Computed values

Calculations on TlPb6S7 [R-3] with r2SCAN yield a total magnetic moment per atom of 0.00 μB/atom.
Calculations on SrGa2HBr5 [P212121] with r2SCAN yield a total magnetic moment per atom of 0.00 μB/atom.